When the (010) surface of monoclinic Ge3SiSn2 (Cm, #8) (4.2 Å film, hydrogen-capped) is calculated with PBE+D3(BJ), the calculated direct gap E_g,dir is 2.050 eV.
We ran HSE06 hybrid DFT on a (10-10) slab of AlN3Sc2 (about 8 Å thick ({211} on the underlying cubic axes)) and found that its calculated direct gap E_g,dir is 1.661 eV.